compound	symmetry	method	m*_DOS,e [m0]	density of states effective mass of holes m_dh [m0]	smallest splitting between the lowest and next conduction bands near the conduction band minimum [eV]	minimum directional electron effective mass [m0]	maximum directional electron effective mass [m0]	splitting between the spin-up and spin-down conduction band minima [eV]
CuAlTeSe	Cc	r2SCAN+rVV10	0.15	0.68	0.21	0.15	0.16	0.00